First-principles data

Calculations on the (100) surface of SrCo2PAs (I4mm) (3.8 Å film) with PBEsol+DMFT yield a largest lasting moment of a d shell in the paramagnet of 0.584 μB, a largest instantaneous moment of a d shell of 1.470 μB and a mass enhancement of the quasiparticles of 1.771.